LDA predicts that NaAlSnPbO6 [R3] has a NaAlPb2O6–NaAlSn2O6 mixing energy (R3 endmembers as reference) of -6.640 meV atom⁻¹.